First-principles data

interstitial H in amorphous InGaZnO4 of low density (5.24 g/cm³), mean over sites, Fermi level at the conduction band minimum, against ½H2 / HSE (remark: a learned potential made the glass; not checked against measurements; some of its traps are shallow in r2SCAN, and may ionise in a larger cell) / formation energy in charge state -1 0.20 eV
Ru(CH3C(CH)CHC(CH2)CH3)(EtCp) adsorbed on Ru(10-15) / r2SCAN+rVV10//rev-vdW-DF2 (remark: the same calculation in rev-vdW-DF2 missed its lab check) / formation energy relative to Ru(s), CH4(g) and H2(g) 10.28 eV
OC(O)CC(O)CO on Cu(111) / r2SCAN+rVV10//rev-vdW-DF2 (remark: the same calculation in rev-vdW-DF2 missed its lab check; some starts fell apart, so it may be short-lived) / formation energy w.r.t. H2O(g) + CH4(g) + H2(g) 9.67 eV
Si_ad on Rh(111) / rev-vdW-DF2 (remark: this method missed its lab check) / E_f (vs. SiH4(g), H2(g)) -1.49 eV
AlH2(N(CH3)3) adsorbate on the Al/Ni-terminated (110) surface of NiAl / rev-vdW-DF2 (remark: this method missed its lab check) / ΔE_form (ref. Al(s), CH4(g), NH3(g), H2(g)) 0.85 eV
cyclic C(CC)CCH(O)CHCHCH adsorbed on the Mo(111) surface / rev-vdW-DF2 (remark: this method missed its lab check) / formation energy w.r.t. CH4(g) + H2O(g) + H2(g) 6.71 eV
atomic N adsorbed on Si/Ti-terminated C54-TiSi2(131) (axes a < b < c) / RPBE//rev-vdW-DF2 (remark: the same calculation in rev-vdW-DF2 missed its lab check) / E_f (vs. NH3(g), H2(g)) -0.38 eV
SiN(CH3)2 on Ru/Si-terminated RuSi(110) (CsCl prototype) / r2SCAN+rVV10//rev-vdW-DF2 (remark: the same calculation in rev-vdW-DF2 missed its lab check) / reaction energy of formation from gaseous CH4, NH3, SiH4 and H2 0.54 eV
SiF2I adsorbed on Si-terminated tetragonal MoSi2(112) / rev-vdW-DF2 (remark: this method missed its lab check; some starts fell apart, so it may be short-lived) / reaction energy of formation from gaseous HF, SiH4, HI and H2 -4.18 eV
hydrogen interstitial defect in amorphous In-Ga-Zn oxide of metal composition In:Ga:Zn = 1:1:2, mean over 3 sites with 1 In + 1 Ga around the hydroxyl's O, Fermi level at the conduction band minimum, against ½H2 / HSE (remark: a learned potential made the glass; not checked against measurements) / formation energy in charge state +1 -0.80 eV
Ni(CH3N(CH3)CH2CHN(CH3)CH3)Cl2 adsorbed on Si-terminated NiSi2(111) / optB88-vdW//rev-vdW-DF2 (remark: the same calculation in rev-vdW-DF2 missed its lab check; some starts fell apart, so it may be short-lived) / reaction energy of formation from solid nickel and the gases CH4, NH3, HCl and H2 4.14 eV
Ir(CH3C(O)CHC(CH2)O) adsorbed on Si-terminated IrSi(011) (axes b < a < c) / r2SCAN+rVV10//rev-vdW-DF2 (remark: the same calculation in rev-vdW-DF2 missed its lab check) / ΔE_form (ref. Ir(s), CH4(g), H2O(g), H2(g)) 5.26 eV
cyclo[C(CCH)CCHCHCH] adsorbed on Ir(211) / optB88-vdW//rev-vdW-DF2 (remark: the same calculation in rev-vdW-DF2 missed its lab check) / E_f (vs. CH4(g), H2(g)) 6.65 eV
Ta(NH2)Br5 adsorbed on the N-terminated (10-11) surface of ε-TaN / r2SCAN+rVV10//rev-vdW-DF2 (remark: the same calculation in rev-vdW-DF2 missed its lab check; some starts fell apart, so it may be short-lived) / ΔE_form (ref. Ta(s), HBr(g), NH3(g), H2(g)) -8.77 eV
interstitial H near the interface of amorphous Al2O3 on amorphous In3GaZn2O8, 2.5 Å into the amorphous In3GaZn2O8 from interface 1, bonded to 1 O at charge +1, bonded to 1 O at charge -1, Fermi level at the VBM of amorphous In3GaZn2O8, against H2 molecules / HISS (remark: one site in one model; not checked against measurements) / defect formation energy in charge state +1 -3.91 eV
(O2)_i in a-InZnO (In:Zn = 1:3), at a site beside a void where it rests at charge 0 as a triplet O2 molecule, with O bonded to no metal, and O bonded to Zn at 2.47 Å, Fermi level at the conduction band minimum, against O2 gas / DD-PBE0 (remark: a learned potential made the glass; not checked against measurements, and a related check on crystals missed; without dispersion; one site in one model; includes a lasting rearrangement of the glass) / formation energy in charge state -2 -0.07 eV